Calculated properties

Q: What does r2SCAN+rVV10 give for the (110) surface plane of HfPdAgIn in F-43m (film thickness 7.0 Å)?
A: The surface energy σ is 1.65 J/m².

Task: estimate the WC result for the (110) surface plane of ZrRhAs in F-43m (film thickness 6.4 Å) (remark: doubtful: it includes the strain energy of another functional's geometry).
Answer: surface energy σ 1.94 J/m²

Task: estimate the r2SCAN meta-GGA result for the (100) surface plane of SrAuIn in Pnma (film thickness 11.5 Å).
Answer: surface energy σ 0.86 J/m²

Q: What does PBEsol+D3 give for the (110) surface plane of CuGaGe in F-43m (film thickness 10.2 Å) (remark: doubtful: it includes the strain energy of another functional's geometry)?
A: The surface energy σ is 1.27 J/m².